| formula | space group | system | functional | remark | result |
|---|---|---|---|---|---|
| cubic perovskite SrTaO3 | Pm-3m | - | DFT-PBE | - | polycrystalline longitudinal elastic wave velocity v_l 6.124 km/s; transverse elastic wave velocity in the polycrystal 3.284 km/s; θ_D^el 461.4 K |
| tetragonal ordered GaP₀.₅As₀.₅ | No. 115 | +1% (100) biaxial strain, out-of-plane dimension fixed | DFT-PBEsol | - | lowest Γ-point phonon frequency excluding acoustic modes (imaginary reported as negative) 69.29 cm-1 |
| tetragonal Ag1 Mg1 Na4 | No. 97 | - | PET-OMAD-S (machine-learned potential) | - | lowest Γ-point phonon frequency excluding acoustic modes (imaginary reported as negative) 43.72 cm-1 |
| orthorhombic Al1 Ga2 N1 P2 | No. 44 | - | HSE06@PBE | - | calculated electronic band gap 1.09 eV |
| ZrWMnOs | I-4m2 | - | PW91 | - | DOS within ~0.4 eV of E_F 0.837 states/eV per atom; largest local spin magnetic moment μ_spin 1.129 μ_B |
| hexagonal Ta1 Te4 W1 | No. 187 | - | DFT (LDA) | - | volume per atom 24.5 A^3/atom |
| In2GaSb3 | Imm2 | - | DFT (r2SCAN) | doubtful: the gap is so narrow that the bands may be crossed or inverted | calculated electronic band gap 0.12 eV |
| orthorhombic O5 Sb1 Ta1 | No. 38 | - | PET-MAD-S 1.6 (machine-learned potential) | - | maximum zone-centre phonon frequency ω_max of the modelled cell 995.5 cm-1 |
| LiGaS2 | P3m1 | - | DFT (LDA) | - | direction-averaged hole mass m_h (harmonic mean) 0.820 mₑ; Voigt–Reuss–Hill shear modulus 19.17 GPa; isotropic Young's modulus in the Voigt–Reuss–Hill (VRH) scheme 50.80 GPa; C11 88.79 GPa; C12 43.04 GPa |
| Mo1 S1 Se1 | - | 2D form, -1% in-plane biaxial strain | GFN1-xTB (tight binding) | - | strain energy per atom 2.019 meV per atom; average in-plane stress (tensile positive) -1.044 N/m |
| rhombohedral Co3 Cr1 | No. 166 | - | DFT-PBE | doubtful | DOS within ~0.2 eV of E_F 1.474 states/eV per atom |
| trigonal Au1 Ge1 Ni1 Pd1 | No. 156 | - | DFT-PBEsol | - | DOS within ~0.2 eV of E_F 0.623 states/eV per atom |
| orthorhombic Au1 Sn2 Zn2 | No. 37 | - | r2SCAN+D3(BJ) | - | DOS within ~0.2 eV of E_F 0.375 states/eV per atom |
| monoclinic Cr3 Ge1 Na3 O8 | No. 10 | ε = +2% along [010], all other strain components zero | DFT-PBEsol | - | mean NN distance 2.040 Å; minimum distance from Cr to its nearest neighbors 1.997 Å; longest Cr–X distance (X = first-shell neighbor) 2.015 Å |
| monoclinic Ge1 O7 Sc2 Si1 | No. 8 | in the In₂GeSiO₇ lattice | DFT-PBEsol | doubtful | direction-averaged hole mass m_h (harmonic mean) 2.843 mₑ |
| PdPtNi6Si8 | Pm | - | DFT-PBEsol | - | formation energy per atom -0.60 eV atom⁻¹ |